crystal; system; method; remark; ¹⁷O quadrupolar coupling constant C_Q [MHz]
amorphous Ga2O3; O atom (bonded to 3 Ga at 1.85 to 1.91 Å) (the higher in coupling of 2 such), defect-free, quenched sample 1; r2SCAN with semicore states; "such values missed their lab check; a learned potential made the glass"; 5.79